DFT results

chromium gallium carbide MAX phase, uniaxial [11̄00] strain of +3%; PBEsol; mean strain normal to the load axis: -0.684 %
Co₂Sr₃O₅Cl₂ (I4/mmm), uniaxial [110] strain of -1.5%; PBE+D3(BJ); mean strain normal to the load axis: 0.501 %
germanium disulfide (I4̄2d), uniaxial [110] strain of +2%; PBE; mean strain normal to the load axis: -0.440 %
AlIn (P4/mmm), +1.5% uniaxial strain along [001]; PBE; mean strain normal to the load axis: -0.625 %